Simulation summary

Crystal	Space group	Case	Method	Result	lab value
SrAu4S3	No. 12	-	r2SCAN meta-GGA	density 8.02 g/cm³; energy above competing phases 35 meV/atom; cohesive energy 3.71 eV/atom	-
Co6BeSi12	Cm	-	r2SCAN meta-GGA	density 5.00 g/cm³; energy above competing phases 105 meV/atom; cohesive energy 4.92 eV/atom; states at Fermi level 0.27 per eV per atom	-
CaHf5Pd	Cmcm	-	r2SCAN meta-GGA	density 11.16 g/cm³; energy above competing phases 51 meV/atom; cohesive energy 5.61 eV/atom; states at Fermi level 0.56 per eV per atom	-
Ba2Ru2ZnSb4	No. 129	-	r2SCAN meta-GGA	density 7.13 g/cm³; energy above competing phases 156 meV/atom; cohesive energy 3.69 eV/atom; states at Fermi level 0.54 per eV per atom	-
CoB (cobalt monoboride)	No. 166	-	r2SCAN meta-GGA	density 6.98 g/cm³; energy above competing phases 288 meV/atom; cohesive energy 5.46 eV/atom; states at Fermi level 0.17 per eV per atom	CoB (Pnma): density = 7.25 g/cm³ (291 K)
SrVO3	No. 194	-	r2SCAN meta-GGA	density 5.35 g/cm³; energy above competing phases 20 meV/atom; cohesive energy 6.02 eV/atom; states at Fermi level 0.25 per eV per atom	-
VSbO4Se	P2	-	r²SCAN+U+rVV10	density 5.16 g/cm³; energy above competing phases 85 meV/atom	-
CaTiVCoCu	No. 164	-	r2SCAN meta-GGA	density 4.58 g/cm³; energy above competing phases 31 meV/atom; cohesive energy 4.19 eV/atom; states at Fermi level 0.67 per eV per atom	-
VMoC2	No. 166	-	r2SCAN meta-GGA	density 7.30 g/cm³; energy above competing phases 99 meV/atom; cohesive energy 6.67 eV/atom; states at Fermi level 0.37 per eV per atom	-
SiNH	P21/c	no spin	r²SCAN+rVV10	density 2.05 g/cm³; cohesive energy 4.68 eV/atom	-
In5Si2	No. 11	-	r2SCAN meta-GGA	density 5.92 g/cm³; cohesive energy 3.04 eV/atom; states at Fermi level 0.28 per eV per atom	-
Mg2HfAs	No. 129	-	r²SCAN+rVV10	density 6.18 g/cm³; energy above competing phases 282 meV/atom; cohesive energy 3.66 eV/atom; states at Fermi level 0.40 per eV per atom	-